Simulation summary

When a neutral Ta vacancy (site 1 of 2) in Ta2MoSe4Te2 (space group P3m1) (36-atom cell, from the pure elements) is calculated with r²SCAN+rVV10 (remark: doubtful: the cells may differ in a second way, such as a distortion that only some of them made, so their differences needn't come from the stated change), the formation energy is 4.19 eV.
We ran r2SCAN meta-GGA on a neutral Te vacancy (next to 1 Cd, 1 Hg and 2 Zn) in CdHgZn2Te4 (space group Amm2) (32-atom cell, from the pure elements) and found that its formation energy is 1.94 eV.
When a neutral K vacancy (site 1 of 2) in K2TaNbO6 (space group Cm) (30-atom cell, from the pure elements) is calculated with HSE06 hybrid DFT (remark: doubtful: it includes the strain energy of another functional's geometry), the formation energy is 5.29 eV.
We ran HSE06 hybrid DFT on a neutral vacant Nb site (VNb) in intermetallic Nb2PtNi (space group I4/mmm) (36-atom cell, from the pure elements) (remark: doubtful: it includes the strain energy of another functional's geometry) and found that its formation energy is 2.44 eV.
We ran PET-OMAD-S (machine-learned potential) on a neutral vacant Sb site (VSb) (site 2 of 3) in In2PSb (space group Pm) (24-atom cell, from the pure elements) and found that its formation energy is 2.01 eV.
When a neutral S-on-Se antisite (site 1 of 5) in Ta2W3S5Se5 (space group Cm) (30-atom cell, from the pure elements) is calculated with r²SCAN+D3(BJ), the formation energy is -0.54 eV.
We ran r²SCAN+SOC on a neutral H interstitial (H_i) in intermetallic NbRhPtZn (space group I-4m2) (32-atom cell, from the pure elements) (remark: doubtful: it includes the strain energy of another functional's geometry) and found that its formation energy is 0.64 eV.
When a neutral Zr-on-Mg antisite (site 1 of 5) in CaMg14Zr (space group P4/mmm) (32-atom cell, from the pure elements) is calculated with DFT (PBEsol), the formation energy is 0.14 eV.